Q: What does vdW-DF3-opt2 give for the (110) face of CuBi3O6 (copper bismuth oxide) (P2/m) (d_slab = 9.5 Å)?
A: The electron affinity (EA) is 5.14 eV.